Calculated properties

Task: estimate the hybrid DFT (HSE06) result for KRbCdSiS4 (I222).
Answer: cell length a 6.566 Å, b-axis length 7.832 Å, unit-cell parameter c 8.012 Å, ρ 3.171 g/cm^3, average distance from each atom to its closest neighbor 2.480 Å and mean separation ⟨d⟩ between rubidium and its 14 closest neighbors 3.569 Å

Q: What does DFT (r2SCAN) give for a neutral Nb-on-Ru antisite (site 1 of 2) in Nb5Ru3 (P4/mmm) (32-atom cell)?
A: The average outward relaxation of the first-neighbor shell around the defect is 0.014 Å and the largest displacement magnitude among host-lattice atoms is 0.028 Å.

Q: What does SevenNet-l3i5 (machine-learned potential) give for YTiCu3Pd3 (Pm)?
A: The ΔEf is -0.46 eV atom⁻¹.

Q: What does DFT (r2SCAN) give for substitutional La on the Ta site in fergusonite gadolinium orthotantalate (C2/c) (1-in-4 replacement)?
A: The net spin magnetization integrated over the cell is 26 Bohr magnetons and the largest single-site spin moment (m_max) is 6.923 Bohr magnetons.

Q: What does PBEsol+DMFT give for Ba8Ga3FeSe4 (Cm)?
A: The theoretical Eg is 0.00 eV.

Q: What does DFT (PBEsol) give for a neutral vacancy on the Rh sublattice (site 1 of 2) in TaRu2RhAl2 (P4mm) (48-atom simulation cell, with respect to the elemental phases)?
A: The formation enthalpy is 2.86 eV.

Q: What does r2SCAN+D3(BJ)-ATM give for substitutional S on the O site (next to 1 H and 1 P) in ferroelectric rubidium dihydrogen orthophosphate (Fdd2) (1-in-16 replacement)?
A: The theoretical largest Eg near the Fermi energy is 4.998 eV and the theoretical E_LUMO − E_HOMO is 4.998 eV.

Q: What does hybrid DFT (HSE06) give for neutral Ru on the Ge site in YRu2GeC (Cmcm) (30-atom simulation cell, with respect to the elemental phases) (remark: doubtful: it includes the strain energy of another functional's geometry)?
A: The formation enthalpy is 1.48 eV.